DFT results

Ca3(O3)(SeO3)3 (P1) by DFT (r2SCAN) → formation enthalpy -1.55 eV/atom; vs experiment: CaSeO4 (phase not stated): formation enthalpy -265.25 kcal/mol (298 K)
Na3HfWO5 (C2/m) by r2SCAN+U → formation enthalpy -2.43 eV/atom
B2Cu2O5 (C2/m) by r2SCAN+U → formation enthalpy -1.76 eV/atom
AlFe4SiTa2 (P4/mmm) by DFT (r2SCAN) → formation enthalpy -0.29 eV/atom
CoGaGe2 (P-3m1) by DFT (r2SCAN) → formation enthalpy -0.09 eV/atom
Bi2S3 (P2_1/m) by r2SCAN+rVV10 → formation enthalpy -0.43 eV/atom; vs experiment: Bi2S3 (bismuthinite, Pnma): formation enthalpy -143.1 kJ/mol
Mg3N14Na3NbZr7 (R3) by DFT-PBEsol → formation enthalpy -1.35 eV/atom
F2NRu (C2/m) by r2SCAN+rVV10 → formation enthalpy -1.29 eV/atom
Ru3Ta2 (P2/m) by DFT (r2SCAN) → formation enthalpy -0.41 eV/atom
AgMo3O14P2 (P2_1/m) by r2SCAN+U → formation enthalpy -2.01 eV/atom
Au4Cu2La (Pnma) by DFT (r2SCAN) → formation enthalpy -0.46 eV/atom
NiO15Te7 (P1) by r2SCAN+rVV10 → formation enthalpy -1.05 eV/atom
Fe3SeS2 (P-62m) by DFT (r2SCAN) → formation enthalpy -0.42 eV/atom
AsFeLiO4 (Pc) by r2SCAN+U → formation enthalpy -1.75 eV/atom
CrFe2NiO6 (R3) by DFT (r2SCAN) → formation enthalpy -1.72 eV/atom
BiO5Sc2 (Pc) by r2SCAN+rVV10 → formation enthalpy -2.84 eV/atom
Al3BiO6 (C2/m) by r2SCAN+rVV10 → formation enthalpy -2.84 eV/atom
MgS6Sc2Ta (F222) by r2SCAN+rVV10 → formation enthalpy -1.74 eV/atom
ordered GaAs0.75P0.25 (I-42m) by DFT (r2SCAN) → formation enthalpy -0.47 eV/atom
N2O5Zr (P2_1/m) by r2SCAN+rVV10 → formation enthalpy -1.28 eV/atom
SrMoSiO6 (P-31c) by DFT (r2SCAN) → formation enthalpy -2.67 eV/atom
Al10Ga4O17 (R-3m) by DFT (r2SCAN) → formation enthalpy -2.74 eV/atom
B2CO5 (Cmc2_1) by DFT (r2SCAN) → formation enthalpy -1.89 eV/atom
GeS5Sc2 (C2/c) by r2SCAN+rVV10 → formation enthalpy -1.42 eV/atom